compound, space group, system, functional, remark, result
Zr5InPb3, P63/mcm, -, DFT-r2SCAN, -, net spin moment 0.00 Bohr magnetons per atom
HfTe5, Cmcm, -, r2SCAN+rVV10, -, net spin moment 0.00 Bohr magnetons per atom
Li5InSn, R3m, -, r2SCAN+rVV10, -, heat of formation -0.39 eV atom⁻¹
Sr2Ga2TaSbO10, P-1, -, DFT-HSE06, -, calculated Eg^dir 4.87 eV
iron triantimonide, Im-3, -, "r2SCAN, with independent particles", -, film extinction coefficient at 248 nm 2.97; thin-film refractive index (n) at λ = 248 nm 1.48
La5O2NS4, C2/m, -, HSE06+D3, -, average volume per atom 21.1 Å³ per atom
CaPbTi2O6, Pmc2_1, -, DFT-r2SCAN, -, heat of formation -2.97 eV atom⁻¹
ScTiRu2, Fm-3m, -, DFT-r2SCAN, -, ratio of the second-largest to the largest principal plasma energy 1; solar absorptivity of a planar surface 43 %; visible light transmittance of a film 10 nm thick 18 %; −ε′/ε″ (633 nm) 0.00; spectral reflectance at 633 nm 55 %; polarised reflectance contrast ΔR at 633 nm 0 points
Ba2PCl, R-3m, -, DFT-r2SCAN, -, ε∞ (r2SCAN) 4.99
SrZnFe(PO4)2, P-1, temperature: 300, DFT-HSE06, without scattering by spins, "lattice thermal conductivity along the most conductive direction at room temperature from the Boltzmann transport equation with HSE06 2.42 W/(m K); κL,avg (300 K, isotopically pure, BTE, HSE06) 2.12 W/(m K); κph(300 K) along a from HSE06 Boltzmann transport calculations 2.37 W/(m K); HSE06 phonon thermal conductivity in the b direction at room temperature from Boltzmann transport theory 2.06 W/(m K); κL,c (300 K, BTE, HSE06) 2.00 W/(m K)"
Mg2Ni2Sn, P-3m1, "(0001) surface, no spin", r2SCAN+rVV10, -, E_vac − EF 3.32 eV
SnTe5, P2/m, (11-1) surface, r2SCAN+rVV10, -, E_vac − EF 4.89 eV
Sr4OF6, P4_2/nmc, -, DFT-HSE06, -, calculated Eg^dir 5.47 eV; calculated Eg (with SOC) 5.46 eV
LaAg10Zn2, C2/m, -, DFT-r2SCAN, -, elastic shear modulus 25 GPa; elastic modulus (E) 68 GPa
Fe5Co2, R-3m, (11-20) surface, DFT-r2SCAN, -, surface energy per unit area 2.66 J/m^2
Mo3Te4 (11-23), R-3, -, DFT-r2SCAN, -, surface energy per unit area 0.36 J/m^2
ZnTaO3, P-1, -, HSEsol, -, average volume per atom 13.5 Å³ per atom
Y2FeCo2, Immm, "j: 1.1, double counting: fixed, bands: r2scan, kelvin: 600", r2SCAN+DMFT at 600 K with J = 1.1 eV and a fixed double counting, -, resistivity change with the assumed scattering rate scaled by 0.1 23 %; paramagnetic-state power factor at 600 K from dynamical mean-field theory 0.2 μW/(cm K²); paramagnetic DMFT electronic thermal conductivity at 600 K 12.8 W/(m K)
α-barium dichromate, -, -, r2SCAN+U, -, exothermicity of the reaction with ice 0.00 eV per molecule
Y5CuS4, C2/m, -, Boltzmann equation in the hybrid HSE06, -, "coherence fraction κC/κL at room temperature (HSE06, BTE) 1.19 %; HSE06 mean relative line width of the phonon modes at room temperature from the Peierls-Boltzmann equation 0.81 %"
MgAl2Si2, P-3m1, -, DFT-r2SCAN, -, average volume per atom 19.0 Å³ per atom
K2SO3, P-3m1, -, perturbation theory (r2SCAN), -, optical dielectric constant (AMSET input) 2.4
Y3ZnS2, Cmcm, spin-orbit: if heavy, anisotropic Eliashberg theory in r2SCAN, -, "superconducting transition temperature from anisotropic Eliashberg theory in r2SCAN, including any correction for spin-orbit coupling 1.7 K"
ZnIn2GeN4, Pc, "temperature: 300, grain: 20", Boltzmann equation in r2SCAN, -, "direction-averaged lattice contribution to the thermal conductivity at room temperature from Boltzmann transport theory at the r2SCAN level 35.59 W/(m K); lattice thermal conductivity along the least conductive direction at room temperature (BTE, r2SCAN) 31.62 W/(m K); κL,max/κL,min at room temperature (r2SCAN, BTE) 1.25; average phonon linewidth-to-frequency ratio at room temperature from the Boltzmann transport equation with r2SCAN 0.42 %; fraction of the phonon thermal conductivity carried by interband tunneling at room temperature (r2SCAN BTE) 0.31 %; average lattice thermal conductivity at room temperature for a grain size of 20 nm (r2SCAN) 4.97 W/(m K)"